Simulation summary

Calculations on Sc(CH3C(O)CHC(CH2)O) adsorbed on Sc/Si-terminated ScSi(010) (axes c < a < b) with rev-vdW-DF2 yield a shortest bond from adsorbate Sc to surface Si of 2.67 Å, a shortest bond from adsorbate Sc to surface Sc of 3.04 Å, a shortest bond from adsorbate C to surface Sc of 2.35 Å, a shortest bond from adsorbate O to surface Sc of 2.12 Å, a longest C-C bond length within the adsorbate of 1.52 Å and a longest Sc-O bond length within the adsorbate of 2.01 Å.